First-principles data

1. K2NaNpO4 (P2/m): r2SCAN shifted to the HSE06 gap RI at 589 nm (54° from the c axis) 1.71, n (λ = 589 nm, E at 36° to a) 1.88, refractive index n$_b$ at 589 nm 1.98
2. RbYSnCl6 (P312): HSE06 theoretical energy gap 4.78 eV
3. Ba$_2$NCl (R-3m): r2SCAN with spin–orbit coupling energy separation of the spin-split valence bands 0.00 meV, spin-splitting coefficient α$_{VB}$ 0.00 eV Å, conduction band spin-splitting energy 0.00 meV, spin-splitting coefficient α for conduction electrons 0.00 eV Å
4. CeSrNa$_2$O$_4$ (P2/m): r2SCAN shifted to the HSE06 gap n (λ = 589 nm, E at 42° to a) 1.78, refractive index n$_b$ at 589 nm 1.89, RI at 589 nm (21° from the c axis) 1.97
5. Ag5AuCl12 (P-1): r2SCAN+rVV10 E above hull 20 meV per atom, E$_{coh}$ 2.52 eV/atom, mass per unit volume 4.42 g/cc, SOC-corrected formation energy -0.558 eV/atom
6. C$_{20}$H$_{16}$N$_6$O$_8$S$_2$ (P-1): r2SCAN+rVV10 minimum hydrogen–nitrogen bond distance d$_{min}$ 1.02 Å, minimum carbon–hydrogen bond distance d$_{min}$ 1.08 Å, minimum oxygen–nitrogen bond distance d$_{min}$ 1.23 Å, minimum carbon–oxygen bond distance d$_{min}$ 1.26 Å, minimum carbon–nitrogen bond distance d$_{min}$ 1.31 Å, smallest carbon–carbon separation d$_{min}$ 1.36 Å
7. Ag$_2$RuLa$_8$ (C2/m): r2SCAN plasma frequency ω$_p$ 2.39 eV, v$_F$,rms 2.57 ×10⁵ m/s, λ × ρ$_0$ 24.1 ×10⁻¹⁶ Ω m², ω$_p$,min 1.96 eV, maximum plasma energy ħω_p 2.59 eV, resistivity–mean free path product along the best axis 20.5 ×10⁻¹⁶ Ω m²
8. Rb2HgNp3O12 (C2/m): r2SCAN magnetization M 0.06 μ_B/atom
9. CaMn$_2$P$_4$O$_{14}$ (P1): r2SCAN+U volume 14.3 Å³/atom
10. Cu$_2$BaSb$_2$ (I4/mmm): r2SCAN unscreened intraband plasma energy 3.72 eV, minimum unscreened plasma energy over polarizations 1.68 eV, lowest plasmon energy 12.47 eV, solar absorptance of an opaque sample 51 %, daylight transmission at 10 nm thickness 27 %, bandwidth of hyperbolic dispersion 0.15 eV
11. LiRbGeF$_6$ (P312): r2SCAN hole effective mass in the ab plane 41 m_e, effective hole mass along the crystallographic c axis 28 m_e
12. Ca4Mg3Ir2 (C2/m): r2SCAN (remark: metallic, and in good metals electrons carry most of the heat) Pugh ratio (K/G) 1.83, longitudinal wave speed c$_L$ 3.79 km s⁻¹, transverse elastic wave velocity v$_t$ 2.13 km s⁻¹, average sound velocity 2.37 km s⁻¹, Debye temperature θ$_D$ 237 K, minimum lattice contribution to the thermal conductivity 0.51 W m⁻¹ K⁻¹
13. PdLa$_6$Cl$_{11}$ (C2/m): r2SCAN+rVV10 magnetization M 0.06 μ_B/atom
14. MoTa$_2$Ba$_3$O$_9$ (P-3m1): r2SCAN+U Ba 5d partial density of states at the Fermi level per eV per Ba atom 0.038, Ta 5d partial density of states at the Fermi level per eV per Ta atom 0.61, Mo 4d partial density of states at the Fermi level per eV per Mo atom 0.26, O 2p partial density of states at the Fermi level per eV per O atom 0.025
15. AuRhHf (I4mm): r2SCAN imaginary part of the interband dielectric function at 0.5 eV 48, imaginary part of the interband dielectric function at 0.75 eV 36, imaginary part of the interband dielectric function at 1 eV 26, imaginary part of the interband dielectric function at 1.25 eV 16, imaginary part of the interband dielectric function at 1.5 eV 6.5, imaginary part of the interband dielectric function at 2 eV 10
16. TaCa$_2$Na$_3$Se$_6$ (C2/m): HSE06 theoretical energy gap 1.73 eV
17. K$_3$CrAs$_2$O$_8$ (P-3m1): r2SCAN+U number of 3p electrons per potassium atom in filled states 6.0, centroid of the occupied K 3p PDOS (E$_{VBM}$ = 0) -11.61 eV, number of 3d electrons per chromium atom in filled states 4.0, centroid of the occupied Cr 3d PDOS (E$_{VBM}$ = 0) -2.22 eV, number of 4s electrons per arsenic atom in filled states 0.5, centroid of the occupied As 4s PDOS (E$_{VBM}$ = 0) -8.65 eV
18. Fe$_6$BC (Pmc2$_1$): r2SCAN ⟨V$_{Bader}$⟩(Fe) 10.1 Å3, ⟨V$_{Bader}$⟩(B) 8.6 Å3, ⟨V$_{Bader}$⟩(C) 8.9 Å3
19. CuCrHfS4 (P2/m): r2SCAN average electron effective mass 0.49 m_e
20. ZnPaCl6 (C2/m): HSE06 theoretical minimum direct band gap 3.01 eV
21. NbS$_2$ (R-3m): r2SCAN+rVV10 electric field gradient V$_{zz}$ at Nb -6.97 ×10²¹ V/m², η of the EFG at Nb 0.00, unsigned quadrupole coupling constant (QCC) of Nb 53.9 MHz, position of the highest-frequency peak in the niobium NQR spectrum 8.99 MHz, electric field gradient V$_{zz}$ at S -1.57 ×10²¹ V/m², η of the EFG at S 0.00
22. fergusonite TaGdO$_4$ (C2/c): r2SCAN shifted to the HSE06 gap n (λ = 589 nm, E at 55° to a) 2.07, refractive index n$_b$ at 589 nm 2.07, RI at 589 nm (15° from the c axis) 2.16
23. SrAg2GeO4 (I222): r2SCAN (remark: elastically unstable) single-crystal elastic constant C44 14.1 GPa, single-crystal elastic constant C55 19.4 GPa, single-crystal elastic constant C66 -4.8 GPa
24. Ir$_3$TbB$_2$ (P6/mmm): r2SCAN density of states at the Fermi level 0.28 per eV per atom